Calculated properties

According to r²SCAN, rhombohedral LaAlO3 in R-3c (remark: without LO-TO splitting) has a highest-frequency Γ mode without LO–TO splitting of 768 cm⁻¹.

At the N12 level, Zr3S4Te2 in P-3m1, no. 164 shows a calculated VBM–CBM gap of 0.00 eV.